alpha-GaO(OH) [No. 62], carriers: electrons by a thermal average over PBEsol's bands (fitted to HSE06's) => m*_cond (electrons, HSE06 bands) 0.322 m0
kyawthuite (BiSbO4) by r2SCAN+rVV10 => ΔHf -1.59 eV/atom
AgGe2SbTe4 [No. 166], (01-15) slab by DFT (r2SCAN) => surface energy per unit area 0.23 J/m2
Li3Au2Sn2 [P-4m2] by DFT (r2SCAN) => absolute reflectance anisotropy between polarizations at 633 nm 1 points
Ba2AuP [No. 225], temperature: 300 by Boltzmann equation in PET-MAD, on a structure that the potential relaxed and DFT didn't => isotropic average of the lattice thermal conductivity κl at 300 K from MLP-based BTE calculations 1.21 W/m-K, highest principal lattice thermal conductivity at 300 K from the Peierls–Boltzmann equation with a machine-learned force field 1.21 W/m-K, LTC in the most thermally resistive direction at 300 K from the phonon Boltzmann equation with MLIP force constants 1.21 W/m-K, lattice thermal conductivity anisotropy ratio κ_max/κ_min at 300 K (BTE, machine-learned potential) 1.00, average isotopically pure lattice thermal conductivity at 300 K (BTE, machine-learning potential) 1.21 W/m-K, MLIP-BTE average phonon linewidth normalized by frequency at 300 K 4.69 %
YCo2B2 [I4/mmm], (105) surface, no spin by DFT (PBEsol) => surface energy per unit area 2.41 J/m2
BaCu2O4 [No. 65], temperature: 300 by derived from AMSET without the carriers' screening of phonons (r2SCAN's bands fitted to HSE06's, with spin-orbit coupling), and from the phonons' Boltzmann equation (r2SCAN) => figure of merit zT at 900 K and optimal electron doping, with κl scaled from its 300 K value 0.11
Rb2CdZn2Sn2Sb6 [No. 121], temperature: 600, bands: hse06, carriers: holes, doping: 19 by strained cells' levels (r2SCAN, without spin-orbit coupling) => hole deformation potential Ξh 3.1 eV
Na2MgSi [No. 129] by AMSET without the carriers' screening of phonons (r2SCAN's bands fitted to HSE06's, with spin-orbit coupling) => μh (AMSET, 600 K) 31 cm²/Vs, p-type PF_max (AMSET, 600 K) 29.6 μW/(cm K²), AMSET-predicted Seebeck coefficient α at nh = 10¹⁹ cm⁻³ and T = 600 K 415 μV K⁻¹, figure of merit zT at 600 K and optimal hole doping, using an assumed value of κl 0.83, AMSET hole mobility along the second-best axis at 600 K 38 cm²/Vs, inverse hole lifetime due to polar phonons in the impurity-free crystal at 600 K 106.8 per ps
Ca2YC6 [C2/m], (131) surface by DFT (r2SCAN) => surface energy per unit area 0.56 J/m2
Sr7LaTa6V2O24 [No. 146], (0001) slab by DFT (r2SCAN) => surface energy per unit area 1.32 J/m2
Sc2BiS [R-3m] by the Boltzmann equation for a metal (r2SCAN, scaled by Ziman's formula, with PBEsol's spin-orbit correction) => phonon-limited resistivity at 77 K from the Ziman formula (r2SCAN, including any spin-orbit correction) 8.59 μΩ·cm
Y3RuO6 [No. 148] by Boltzmann equation in r2SCAN => coherence fraction κC/(κP + κC) at 300 K from r2SCAN BTE calculations 6.22 %, mean relative phonon linewidth at 300 K (BTE, r2SCAN) 1.69 %
PtGa2V2Te7 [No. 194] by hybrid DFT (HSE06) => theoretical electronic band gap 0.74 eV
Tl2In2Ga2Te9 [No. 81], temperature: 600, bands: hse06, carriers: electrons, doping: 19 by strained cells' levels (r2SCAN, without spin-orbit coupling) => electron deformation potential 0.8 eV
La6Mg23Si [Fm-3m] by DFT (r2SCAN) => bulk elastic modulus 39 GPa
ZnAlON [No. 33] by r2SCANh => atomic volume 11.0 Å3/atom
GaVO4 [Pc] by DFT (r2SCAN) => magnetic moment 0.00 μ_B/atom
elpasolite K2NaFeF6, (111) slab by DFT (r2SCAN) => surface energy per unit area 0.53 J/m2
Sb12SiO20 [No. 82] by hybrid DFT (HSE06) => atomic volume 20.6 Å3/atom
MgZnTeSe [No. 160] by hybrid DFT (HSE06) => theoretical electronic band gap 2.54 eV
CdNb6S8 [No. 147] by DFT (r2SCAN) => atomic volume 18.2 Å3/atom
Ba3Lu2Mg2Zn3O11 [No. 216] by DFT (r2SCAN) => magnetic moment 0.00 μ_B/atom
Rb4Pt3S5 [No. 69], temperature: 300 by Boltzmann equation in the hybrid HSE06 => orientationally averaged κph at T = 300 K from the BTE with HSE06 force constants 0.91 W/m-K, lattice thermal conductivity along the least conductive direction at 300 K (BTE, HSE06) 0.43 W/m-K, κL,max/κL,min at 300 K (HSE06, BTE) 3.69, phonon ⟨Γ/ω⟩ at 300 K (HSE06, BTE) 3.47 %, off-diagonal fraction κOD/κL at 300 K from phonon Boltzmann transport at the HSE06 level 27.43 %
Ca2TiO4 [No. 227] by r2SCAN+U => ΔHf -3.32 eV/atom
Mg2AsI6Br [No. 2], (101) slab by DFT (r2SCAN) => surface energy per unit area 0.11 J/m2
HgZn2Sb3 [No. 14], temperature: 600, bands: hse06, carriers: holes, doping: 19 by phonons at Γ and the response to a field (r2SCAN) => static dielectric constant used in AMSET 33.2, effective energy of the polar optical phonons 10 meV
HoCuO3 [No. 62] by r2SCAN+U (remark: 4f levels left out) => theoretical electronic band gap 0.38 eV
GeS [Cmcm] by r2SCAN+D4 => ΔHf -0.27 eV/atom [lab value: GeS (Pnma): formation enthalpy = -69 kJ/mol (298 K)]
Ga3OCl5 [P-1], (101) surface by r2SCAN+rVV10 => surface energy per unit area 0.09 J/m2
HgSnSe2 [No. 156] by r2SCAN+rVV10 => ρ_calc 6.99 g/cm³, E_compound − E_competing phases 61 meV/atom, atomization energy per atom 2.69 eV/atom
CsTa3O8 [No. 166], (0001) slab by DFT (r2SCAN) (remark: may be polar) => surface energy per unit area 0.42 J/m2